First-principles data

Zn3BeS4 (I-42m), Zn vacancy, site 2a at 0 0 0 / r2SCAN with HSE06 band edges / (-/2-) CTL above the VBM 1.42 eV / (-/2-) CTL below the CBM 2.58 eV
ordered Ga₀.₂Al₀.₈Sb (Imm2), (110) facet, top layer a half-occupied layer of Ga, then Sb, from the bulk band edges / r2SCAN+rVV10 / E_vac − E_CBM 3.6 eV